DFT results

When the reaction TaBr5* → TaBr4* + Br* on Si-terminated TaSi2(10-12) is calculated with RPBE//rev-vdW-DF2, the barrier height from the adsorbed reactant to the transition state is 0.32 eV and the Ea,app (from the gas-phase reactant) is -0.01 eV.
We ran ωB97M-V//ωB97X-D3(BJ) on gaseous V(SH)4⁻ (anion of: tetrakis(sulfanyl)vanadium) and found that its spin multiplicity of the ground state is 3.